Crystal	Space group	Case	Functional	Result	lab value
Rb<sub>2</sub>Li<sub>10</sub>Ca<sub>7</sub>B<sub>48</sub>F<sub>12</sub>	P4/mmm	-	r2SCAN+rVV10	magnetic moment 0.00 μB/atom	-
PbMg<sub>2</sub>O<sub>4</sub>	Imma	-	HSEsol	calculated least direct gap 2.08 eV; density 6.48 g/cm³	-
Ga5Si	P-1	-	r2SCAN	volume 19.6 Å³/atom	-
BaMg2Sn	Cmcm	-	r2SCAN	magnetic moment 0.00 μB/atom	-
Co<sub>3</sub>NiAlSi<sub>3</sub>	Pm	-	r2SCAN	density 6.12 g/cm³; energy above competing phases 151 meV/atom; cohesive energy 4.93 eV/atom; states at Fermi level 0.20 per eV per atom	-
orthorhombic YNiO<sub>3</sub>	-	-	r2SCAN	shear modulus 89 GPa; Young's modulus 233 GPa	-
MnFeSi2	P21	(102) surface	r2SCAN	work function 4.46 eV	-
Zr2Fe	I4/mcm	-	r2SCAN	formation energy 0.01 eV/atom	-
Y<sub>2</sub>CdTi<sub>2</sub>S<sub>7</sub>	C2/m	-	PBEsol	bulk modulus 92 GPa	-
Cr<sub>2</sub>N	Pnnm	double counting: fixed, bands: r2scan, kelvin: 600	r2SCAN+DMFT at 600 K with a fixed double counting, paramagnetic	paramagnet's gap by DMFT 0.0 eV; paramagnet's largest lasting local moment along one axis by DMFT 0.69 μB; largest instantaneous local moment along one axis by DMFT 2.16 μB	Cr2N (P-31m): band gap = 0 eV (metallic, no gap)
CaSc<sub>2</sub>O<sub>4</sub>	Pnma	-	a learned potential, harmonic, on a structure that the potential relaxed and DFT didn't	lowest optical phonon at Γ (negative if imaginary) by a learned potential 110 cm⁻¹; highest phonon at Γ without the LO shift by a learned potential 711 cm⁻¹; lowest phonon among the waves that double the cell (negative if imaginary) by a learned potential 68 cm⁻¹; most imaginary phonon (negative, or 0 if there is none) by a learned potential 0 cm⁻¹; top of the phonon spectrum by a learned potential 773 cm⁻¹; mean phonon frequency by a learned potential 362 cm⁻¹	-
NiNb<sub>2</sub>O<sub>6</sub>	P4<sub>2</sub>/mnm	-	spin-polarised G0W0 from HSE06	margin from the conduction edge up to the lowest empty d level by G0W0 from HSE06 0.00 eV	-